First-principles data

According to ωB97X-D3(BJ), gaseous IrCp(NCMe)⁺ (doublet, rearranged, cation of: (acetonitrile)(cyclopentadienyl)iridium) has a Hirshfeld charge on the Ir atom of 0.31 e and a Hirshfeld spin population on the Ir atom of 0.66.